Simulation summary

crystal; symmetry; system; theory; theoretical band gap [eV]
PdF4; I41md, #109; -; HSE06; 3.02
BaMg2Zn2Ge2; R-3m, #166; (11-20) facet, film thickness 4.5 Å; HSE06; 0.52